Computed values

1. Ag3(AsO4)2 in P-1: r²SCAN states at the Fermi level per eV per atom of its element (Ag 4d) 0.32, states at the Fermi level per eV per atom of its element (As 4s) 0.004, states at the Fermi level per eV per atom of its element (As 4p) 0.013, states at the Fermi level per eV per atom of its element (O 2p) 0.12
2. V5MoCr4 in P4/mmm: r²SCAN plasma frequency 5.07 eV, rms Fermi velocity 3.82 ×10⁵ m/s, resistivity times mean free path 7.88 ×10⁻¹⁶ Ω m², lowest plasma frequency 2.88 eV, highest plasma frequency 5.87 eV, resistivity times mean free path along best axis 5.84 ×10⁻¹⁶ Ω m²